DFT results

S₃Se₃SnZr₂ in P3m1 | r2SCAN+D3(BJ) | ρ_calc: 4.851 g cm⁻³ | average nearest-neighbor distance: 2.622 Å | a: 3.724 Å | c-axis length: 18.07 Å | average distance from the Zr site to its 6 nearest neighbors: 2.651 Å
At₃Ca₅Sb₃Sr in Cm, at 6 GPa | PBEsol | lowest optical phonon frequency at Γ (imaginary shown as negative): 46.19 1/cm
CdInLaSr in F4̄3m | LDA+SOC | D(E) averaged from about 0.2 eV below to about 0.2 eV above EF: 0.650 states/eV per atom | average Fermi velocity: 3.372 10⁵ m/s
InSeZr in P4/nmm | MVS | D(E) averaged from about 0.2 eV below to about 0.2 eV above EF: 0.412 states/eV per atom